formula	space group	system	theory	remark	result
InBa2	Pnma, No. 62	barium vacancy hopping, path: the easiest	r2SCAN on a learned potential's paths	-	diffusion barrier 0.31 eV
wurtzite beryllium oxide	P63mc, No. 186	H(i) migration, +1 charge state	DFT (r2SCAN)	-	ΔE_m for migration in the (0 0 1) plane 0.72 eV; upper-bound estimate of the three-dimensional migration energy barrier 0.85 eV
Al2O3	-	N migration by the interstitial mechanism, θ-phase, charge -3	DFT (r2SCAN)	this method missed its lab check	energy barrier to migration along [0 1 0] 1.54 eV
gallium nitride	-	Sn(i) migration, +2 charge state	RPA+ on r2SCAN's orbitals	this method missed its lab check	ΔE_m for migration in the (0 0 1) plane 1.23 eV
manganese metasilicate clinopyroxene	-	Mn(i) migration, ion charge: 2, path: the easiest	HSE06 on a learned potential's paths	-	diffusion barrier 1.60 eV
bulk 2H-tungsten disulfide	P63/mmc, No. 194	Mn(i) migration, +2 charge state, unpaired electrons: 5	DFT (r2SCAN)	-	ΔE_m for migration in the (0 0 1) plane 0.84 eV
hexagonal boron nitride	-	Mg(i) migration, +2 charge state	RPA+ on HSE06's orbitals	this method missed its lab check	ΔE_m for migration in the (0 0 1) plane 0.79 eV
Y3Al5O12	Ia-3d	Ti migration by the interstitial mechanism, garnet, charge +4	DFT (r2SCAN)	In r2SCAN a form with the displaced host atom further from the guest, or the host further rearranged, lies up to 0.2 eV below the lowest compact form	3D migration energy barrier E_m 1.43 eV
zircon-type hafnium silicate	-	oxygen-vacancy-assisted migration of oxygen-site nitrogen, -1 charge state	hybrid DFT (HSE06)	At the highest saddle the closed shell isn't the lowest electronic state; this method missed its lab check	energy barrier to migration along [0 1 0] 4.20 eV
β-silicon nitride	-	nitrogen-vacancy-assisted migration of nitrogen-site phosphorus, +1 charge state	RPA+ on r2SCAN's orbitals	At the highest saddle the closed shell isn't the lowest electronic state; this method missed its lab check	energy barrier to migration along [0 0 1] 4.91 eV
bixbyite scandium oxide	Ia-3, No. 206	In(i) migration, +1 charge state	hybrid DFT (HSE06)	-	3D migration energy barrier E_m 1.32 eV
monoclinic hafnium oxide	-	Br(i) migration, +1 charge state	RPA+ on HSE06's orbitals	this method missed its lab check	ΔE_m for migration in the (1 0 0) plane 1.78 eV
aluminum arsenide	-	P(i) migration, -1 charge state	CCSD(T) embedded in RPA+	-	energy barrier for migration in three dimensions 1.02 eV
diamond-cubic carbon	-	Cu(i) migration, neutral, unpaired electrons: 1	RPA+ on r2SCAN's orbitals	The program warned of lost_moment	energy barrier for migration in three dimensions 0.20 eV
Si2N2O	-	H migration by the interstitial mechanism, orthorhombic, charge +1	RPA+ on HSE06's orbitals	this method missed its lab check	energy barrier to migration along [0 0 1] 1.75 eV
zinc-blende boron arsenide	F-43m, No. 216	Pd(i) migration, neutral	DFT (r2SCAN)	-	3D migration energy barrier E_m 1.06 eV